First-principles data

Compound, Symmetry, System, Functional, Calculated smallest valence-to-conduction band gap at the same k-point [eV], experimental value
Te, P3121, -0.5% uniaxial strain along [0001], r²SCAN, 0.644, "unstrained Te (hexagonal, P3121): band gap 0.33 eV"
ordered Mg0.75Zn0.25O, Pm-3m, +2% (001) biaxial strain, HSE06, 4.902, -
GaSc2N3, I4/mmm, +1% (001) biaxial strain, WC, 0.452, -
ordered ZnS0.25Se0.25Te0.5, Cm, -, WC, 0.295, -